Computed values

1. α-cristobalite SiO2(101) with 4.9 single silanols per nm², band of the symmetric Al-C stretch of CH3 bonded to Al (one mode per cell) at the reacting site after the step O-SiMe3* + AlMe3 → O-AlMe2* + SiMe4 (earlier: SiMe3(NMe2) binds at O-H and loses NMe2 as HNMe2), 1.6 nm² cell: DFT (PBEsol) (remark: the product may have lower forms) mean bond length ⟨r⟩ of the stretching bonds 1.968 Å
2. amorphous Si3N4 with 4.3 NH2 and 4.3 NH per nm², band of the antisymmetric Si-N stretch of N bonded to Hf and three Si (the higher in wavenumber of 2 such; 2 modes per cell) at the reacting site after the step N-H* + HfCl4 → N-HfCl3* + HCl, 1.2 nm² cell: rev-vdW-DF2 (remark: one small patch, and a learned potential made the glass; the product may have lower forms) mean bond length ⟨r⟩ of the stretching bonds 1.785 Å